First-principles data

DFT-r2SCAN gives bertrandite Be₄H₂O₉Si₂ a NLO coefficient d_powder of 0.31 pm/V, a largest second-harmonic generation d coefficient for all-parallel polarisations of 0.50 pm/V and a Miller's delta of 0.080 pm/V. r2SCAN with spin–orbit coupling predicts that AgSeTl (Pnma) (remark: The undoped crystal's own electrons and holes change the coefficient by 10 μV/K or more up to 10¹⁸ per cm³ at 600 K and up to 10¹⁹ at 900 K, and the second set's often at heavier doping and lower temperature too. Those values, of which some even have their sign reversed, hang on the gap, and on giving electrons and holes the same relaxation time. r2SCAN usually makes a gap too narrow. HSE06 gives these bands a gap of 0.99 eV) has an intrinsic σ/τ at 600 K of 0.0061 ×10¹⁸ per Ω m s and an intrinsic σ/τ at 900 K of 0.14 ×10¹⁸ per Ω m s. HSE06 with spin–orbit coupling gives valence-band holes in cinnabar (HgS) (P3₂21) a thermoelectric power (TEP) at 600 K with doping of 1e+18 per cubic centimetre of 713 uV/K, a thermoelectric power (TEP) at 600 K with doping of 1e+19 per cubic centimetre of 515 uV/K, a thermoelectric power (TEP) at 600 K with doping of 1e+20 per cubic centimetre of 318 uV/K and a thermoelectric power (TEP) at 600 K with doping of 1e+21 per cubic centimetre of 132 uV/K. DFT-r2SCAN gives NaNbSe₂ (P6₃/mmc) (at 600 K) a heat-carrier mean free path (median) of 12 nm, a median velocity of the phonons responsible for heat conduction of 2.4 km/s and a median lifetime of the phonons responsible for heat conduction of 6.0 ps. DFT-HSE06 predicts that CuS₇Sm₃Sn (P6₃) has a clamped-ion dielectric permittivity ε(∞) of 6.63, a RI of 2.58, a refractive index anisotropy (Δn) of 0.031, a reflectance in the transparent region below the gap of 0.194 and an electronic dipole polarizability of 41.5 Å³ per formula unit. DFT-r2SCAN gives BLi₃O₈P₂ (P1̄) a Li root mean square displacement (1D RMSD) at 0 K of 0.089 Å, a B root mean square displacement (1D RMSD) at 0 K of 0.052 Å, a P root mean square displacement (1D RMSD) at 0 K of 0.040 Å and an O root mean square displacement (1D RMSD) at 0 K of 0.057 Å. DFT-r2SCAN predicts that HfMgS₆Sc₂ (R3) has a low-frequency dielectric constant of 20.9. DFT-r2SCAN gives beta-Al₂O₅Ti (Cmcm) a relative change in cell parameter a (%) for a relative volume change of 1% of 0.20, a percentage b-axis strain at 1% volumetric strain of 0.38 and a percent change in lattice parameter c per 1% change in volume of 0.43.